DFT results

LDA gives WTeO<sub>6</sub> (R-3, No. 148) (remark: doubtful: it includes the strain energy of another functional's geometry) a mixing energy relative to TeO<sub>3</sub> and WO<sub>3</sub> in the R-3c structure of 1.492 meV per atom. LDA predicts that WTe<sub>3</sub>O<sub>12</sub> (R-3, No. 148) (remark: doubtful: it includes the strain energy of another functional's geometry) has a mixing energy relative to TeO<sub>3</sub> and WO<sub>3</sub> in the R-3c structure of -0.034 meV per atom.